With PBEsol + Landauer transport, we obtain for the Mo-containing (21-31) twin boundary (TB) in HCP Ru (substitutional (Ru replaced), solute loading 1.07 atoms per nm²) (remark: the same calculation in r2SCAN missed its lab check on pure metals' clean boundaries; may not be converged) a ΔRA relative to the clean boundary of 0.017 fΩ m², a RA product of 0.784 fΩ m², a ⟨R⟩, average electron reflection probability of 54.2 % and an area-normalised Landauer conductance, G/A of 0.6916 ×10¹⁵ S/m².
With r2SCAN + Landauer transport, we obtain for Ru at the Σ11 (113)[1-10] symmetric tilt grain boundary in fcc Rh (substituting for Rh, 2.78 solute atoms per nm²) (remark: this method missed its lab check on pure metals' clean boundaries; the solute hardly binds there; the solute's site lies off the boundary plane; may not be converged) a ΔRA relative to the clean boundary of 0.029 fΩ m², a RA product of 0.224 fΩ m², a ⟨R⟩, average electron reflection probability of 34.5 % and an area-normalised Landauer conductance, G/A of 1.545 ×10¹⁵ S/m².
With PBEsol + Landauer transport, we obtain for Ta at the grain boundary of a Σ3 (110) twist bicrystal of bcc Mo (substitutional (Mo replaced), solute loading 1.19 atoms per nm²) (remark: the same calculation in r2SCAN missed its lab check on pure metals' clean boundaries; the solute hardly binds there; the solute's site lies off the boundary plane; may not be converged) a ΔRA relative to the clean boundary of 0.013 fΩ m², a RA product of 0.754 fΩ m², a ⟨R⟩, average electron reflection probability of 47.5 % and an area-normalised Landauer conductance, G/A of 0.6293 ×10¹⁵ S/m².
Calculations on Σ3 (112)[1-10] symmetric tilt grain boundary of CsCl-structured RuAl with substitutional Ta on Ru sites (4.59 at/nm² of solute) with LAK + Landauer transport (remark: the same calculation in r2SCAN missed its lab check on pure metals' clean boundaries; the solute changed the boundary's structure; may not be converged) yield a ΔRA relative to the clean boundary of 1.11 fΩ m², a RA product of 1.81 fΩ m², a ⟨R⟩, average electron reflection probability of 71.2 % and an area-normalised Landauer conductance, G/A of 0.3932 ×10¹⁵ S/m².
With PBEsol + Landauer transport, we obtain for Σ5 (210)[001] symmetric tilt grain boundary of Cu3Au-type Al<sub>3</sub>Sc with substitutional W on Al sites (0.89 at/nm² of solute) (remark: the same calculation in r2SCAN missed its lab check on pure metals' clean boundaries; may not be converged) a ΔRA relative to the clean boundary of 0.57 fΩ m², a RA product of 2.05 fΩ m², a ⟨R⟩, average electron reflection probability of 54.2 % and an area-normalised Landauer conductance, G/A of 0.2650 ×10¹⁵ S/m².
Calculations on the fcc Cu Σ7(321)[-111] symmetric tilt GB with O solute (interstitial site, solute coverage 4.18 atoms/nm²) with r2SCAN + Landauer transport (remark: this method missed its lab check on pure metals' clean boundaries; the solute changed the boundary's structure; may not be converged) yield a ΔRA relative to the clean boundary of 0.53 fΩ m², a RA product of 0.686 fΩ m², a ⟨R⟩, average electron reflection probability of 44.0 % and an area-normalised Landauer conductance, G/A of 0.6405 ×10¹⁵ S/m².
Calculations on the Sn_Si substitutional defect at the (110) twin boundary of MnP-type NiSi (1.47 at/nm² of solute) with PBEsol + Landauer transport (remark: the same calculation in r2SCAN missed its lab check on pure metals' clean boundaries; may not be converged) yield a ΔRA relative to the clean boundary of 0.11 fΩ m², a RA product of 1.26 fΩ m², a ⟨R⟩, average electron reflection probability of 43.7 % and an area-normalised Landauer conductance, G/A of 0.3470 ×10¹⁵ S/m².
Calculations on interstitial C at the (131) twin boundary in C54 TiSi2 (1.37 solute atoms per nm², with a the shortest axis and c the longest) with LAK + Landauer transport (remark: the same calculation in r2SCAN missed its lab check on pure metals' clean boundaries; may not be converged) yield a ΔRA relative to the clean boundary of -0.23 fΩ m², a RA product of 1.68 fΩ m², a ⟨R⟩, average electron reflection probability of 51.3 % and an area-normalised Landauer conductance, G/A of 0.3057 ×10¹⁵ S/m².
Calculations on NiAl (CsCl-type) Σ7(321)[-111] STGB with S substituted for Al (1.09 at/nm² of solute) with LAK + Landauer transport (remark: the same calculation in r2SCAN missed its lab check on pure metals' clean boundaries; may not be converged) yield a ΔRA relative to the clean boundary of -0.037 fΩ m², a RA product of 0.753 fΩ m², a ⟨R⟩, average electron reflection probability of 44.0 % and an area-normalised Landauer conductance, G/A of 0.5838 ×10¹⁵ S/m².
With PBEsol + Landauer transport, we obtain for Cu at the Σ5 (310)[001] symmetric tilt grain boundary in fcc Al (interstitial site, solute coverage 0.99 atoms/nm²) (remark: the same calculation in r2SCAN missed its lab check on pure metals' clean boundaries; may not be converged) a ΔRA relative to the clean boundary of -0.001 fΩ m², a RA product of 0.316 fΩ m², a ⟨R⟩, average electron reflection probability of 32.4 % and an area-normalised Landauer conductance, G/A of 1.024 ×10¹⁵ S/m².
With LDA + Landauer transport, we obtain for the (101) symmetric tilt grain boundary about the [010] axis in θ-CuAl<sub>2</sub>, with Mn replacing Cu (4.34 at/nm² of solute) (remark: the same calculation in r2SCAN missed its lab check on pure metals' clean boundaries; a lower structure of the clean boundary exists; the solute hardly binds there; the solute's site lies off the boundary plane; the functionals differ widely on the added resistance; what a magnetic solute adds depends strongly on the functional; the functionals differ on the solute's moment; may not be converged) a ΔRA relative to the clean boundary of 0.714 fΩ m², a RA product of 1.34 fΩ m², a ⟨R⟩, average electron reflection probability of 57.9 % and an area-normalised Landauer conductance, G/A of 0.4318 ×10¹⁵ S/m².
Calculations on Si at the Σ11 STGB (boundary plane (113), tilt axis [1-10]) in fcc Ir (substitutional (Ir replaced), solute loading 8.16 atoms per nm²) with PBEsol + Landauer transport (remark: the same calculation in r2SCAN missed its lab check on pure metals' clean boundaries; the solute changed the boundary's structure; may not be converged) yield a ΔRA relative to the clean boundary of 0.434 fΩ m², a RA product of 0.713 fΩ m², a ⟨R⟩, average electron reflection probability of 59.4 % and an area-normalised Landauer conductance, G/A of 0.8332 ×10¹⁵ S/m².
Calculations on interstitial N at the (112)[1-10] symmetric tilt grain boundary in C11b MoSi2 (4.89 solute atoms per nm²) with PBEsol + Landauer transport (remark: the same calculation in r2SCAN missed its lab check on pure metals' clean boundaries; the solute changed the boundary's structure; may not be converged; sensitive to the cell, as the crystal has few channels) yield a ΔRA relative to the clean boundary of 62.2 fΩ m², a RA product of 75.9 fΩ m², a ⟨R⟩, average electron reflection probability of 91.6 % and an area-normalised Landauer conductance, G/A of 0.01207 ×10¹⁵ S/m².
With PBEsol + Landauer transport, we obtain for Cl substituting for Co at the Σ11 (113)[1-10] symmetric tilt grain boundary in fluorite CoSi2 (1.07 solute atoms per nm²) (remark: the same calculation in r2SCAN missed its lab check on pure metals' clean boundaries) a ΔRA relative to the clean boundary of 0.27 fΩ m², a RA product of 2.12 fΩ m², a ⟨R⟩, average electron reflection probability of 63.3 % and an area-normalised Landauer conductance, G/A of 0.2978 ×10¹⁵ S/m².